Simulation summary

[PBEsol] BaMg₂AuAg (I4mm), (1 0 0) face, d_slab = 4.5 Å: work function Φ = 3.0 eV
[BLYP] TaTiSi₂ (R3̄m), (112̄0) face, d_slab = 7.1 Å: work function Φ = 4.0 eV
[r2SCAN] Mg2Sc2Zr, (001) film, about 11 Å thick (on the ordered crystal's own axes), with Li for the outermost Mg: work function Φ = 2.7 eV
[BLYP+SOC] UPtSn (P-62m), (10-10) surface, 12.6 Å film: work function Φ = 3.1 eV
[MS-PBEl] MgAuAg3 (Cmcm), (110) surface, 7.9 Å film (remark: doubtful: the k-mesh, or the interpolation on it, may be too coarse): work function Φ = 3.9 eV
[r2SCAN+SOC] W₅Ag (Cmmm), (1 0 0) face, d_slab = 9.1 Å: work function Φ = 4.9 eV
[LDA] Au2SbTe (R-3m), (11-20) surface, 4.0 Å film: work function Φ = 4.7 eV
[r2SCAN+rVV10+SOC] ScPtAgZn (F-43m), (110) surface, 9.0 Å film: work function Φ = 4.2 eV
[HSE06] FePd₃Cu (Cmcm), (0 0 1) face, d_slab = 7.7 Å (remark: doubtful: the cells may be in different spin or electronic states, so their differences needn't come from the stated change): work function Φ = 4.7 eV
[PBEsol] FeCo₃ (I4/mmm), (1 0 0) face, d_slab = 5.2 Å: work function Φ = 4.8 eV
[r2SCAN] UNiSb₂ (P4/nmm), (1 0 1) face, d_slab = 7.7 Å (remark: doubtful): work function Φ = 4.6 eV
[r2SCAN+SOC] Ca4Au5In (P4/mmm), (110) surface, 10.1 Å film: work function Φ = 3.1 eV
[r2SCAN] Ni₇As₂Te (I4/mmm), (1 0 0) face, d_slab = 7.6 Å: work function Φ = 4.7 eV
[TASK] NiAu4 (I4/m), (101) surface, 10.0 Å film: work function Φ = 4.7 eV
[HSE06] Sc₂CuGa₂ (P4/mbm), (1 0 0) face, d_slab = 12.9 Å: work function Φ = 3.4 eV
[PBEsol] Ca3Mg3In2 (P-62m), (10-10) surface, 13.9 Å film: work function Φ = 3.2 eV